Y2Sc3InN6 (Pmm2), neutral Sc vacancy (site 1 of 3), 24-atom cell, from the pure elements by SevenNet-l3i5 (machine-learned potential) -> formation enthalpy 8.5 eV